{"formula": "Ca12Bi2PSb3O3", "sg": "Fmm2, orthorhombic", "xc": "SevenNet-0+D3(BJ) (machine-learned potential)", "ΔEf [eV atom⁻¹]": -1.69}
{"formula": "rock-salt zirconium(III) nitride", "xc": "r2SCAN meta-GGA", "ΔEf [eV atom⁻¹]": -1.94, "experimental value": "formation enthalpy = -87 kcal/mol (298 K)"}
{"formula": "hexagonal-diamond germanium", "sg": "P63/mmc, hexagonal", "case": "arsenic substitutional, 1 of 36 replaced", "xc": "PBE+D3(BJ)", "substitutional energy [eV]": 0.46}
{"formula": "P-aurous bromide", "case": "nanosheet, number of layers: 1", "xc": "MS2", "ionisation energy [eV]": 5.33}
{"formula": "Zr2NiPtGe2", "sg": "P-4m2, tetragonal", "xc": "DFT (PBEsol)", "volume per atom [Å^3/atom]": 17.9}
{"formula": "Na2CuInP2", "case": "thin (001)-oriented layer, approx. thickness 7 Å, K instead of the outermost Na", "xc": "r2SCAN+D3(BJ)", "theoretical energy gap [eV]": 0.00}
{"formula": "AlInGa4P4As2", "sg": "Cm, monoclinic", "case": "(010) face, 5.9-Å-thick slab", "xc": "DFT (PBE)", "remark": "doubtful: it includes the strain energy of another functional's geometry", "surface formation energy [J m-2]": 0.76}
{"formula": "Hf2ZrCN2", "sg": "I4mm", "xc": "WC", "DOS near EF (about ±0.4 eV) [states/eV per atom]": 0.249}
{"formula": "AlInP2", "sg": "P-4m2, tetragonal", "xc": "PET-OMat-S (machine-learned potential)", "volume per atom [Å^3/atom]": 23.4}
{"formula": "alpha-potassium acid fluoride", "sg": "I4/mcm, tetragonal", "case": "(100) face, 8.2-Å-thick slab", "xc": "DFT (PBE)", "theoretical energy gap [eV]": 7.18}
{"formula": "monoclinic indium(II) selenide", "sg": "C2/m, monoclinic", "xc": "r2SCAN+D3(BJ)", "cell parameter a [Å]": 11.73, "unit cell dimension b [Å]": 4.104, "lattice parameter c [Å]": 4.761, "ρ_calc [g/cm^3]": 5.990, "mean nearest-neighbour distance [Å]": 2.678, "conventional-cell β [deg]": 110.3, "experimental value": "InSe (phase not stated): density = 5.55 g/cm³"}
{"formula": "B20 PtAl", "sg": "P213", "xc": "DFT (PBEsol)", "remark": "doubtful", "DOS near EF (about ±0.4 eV) [states/eV per atom]": 0.177}
{"formula": "NaPt3B", "sg": "P6/mmm", "case": "Ga substituting for Pt, 1 in 18", "xc": "r2SCAN+D3(BJ)-ATM", "DOS near EF (about ±0.4 eV) [states/eV per atom]": 0.244}
{"formula": "Y2In", "sg": "P63/mmc, hexagonal", "case": "(10-10) face, 4.6-Å-thick slab", "xc": "DFT (PBEsol)", "DOS near EF (about ±0.2 eV) [states/eV per atom]": 1.211}
{"formula": "Pt6GaSn", "sg": "P4/mmm, tetragonal", "xc": "PET-OMat-S (machine-learned potential)", "volume per atom [Å^3/atom]": 16.0}
{"formula": "Al3AsP2O12", "sg": "C2", "xc": "MACE-MPA-0 (machine-learned potential)", "Voigt–Reuss–Hill shear modulus [GPa]": 29.68, "aggregate Young's modulus Y (VRH) [GPa]": 63.21, "highest phonon frequency at q = 0 for the cell used in the calculation [1/cm]": 1179, "enthalpy of mixing ΔH_mix from the P3121 end members AlAsO4 and AlPO4 [meV per atom]": 0.145, "Poisson's ratio (Voigt–Reuss–Hill average)": 0.065, "speed of sound (longitudinal, polycrystalline) [km s⁻¹]": 4.904}